DFT results

Crystal & Case & Theory & Remark & ⟨d$_M$–O⟩ for surface μ_2-O [Å] & Average Bader charge on surface O atoms bonded to 2 cations [e] & ⟨d$_M$–O⟩ for surface μ_3-O [Å] & Average Bader charge on surface O atoms bonded to 3 cations [e] \\
\hline
nonpolar o-phase (Pbcn) Hf$_{0.5}$Zr$_{0.5}$O$_2$ (110) film with 4 layers of metal ions and vacuum on both sides & indices based on a 5.0 × 5.7 × 5.2 Å unit cell, layered Hf/Zr ordering, bare surfaces & r2SCAN+rVV10 & not checked against measurements & 2.00 & -1.25 & 2.09 & -1.35 \\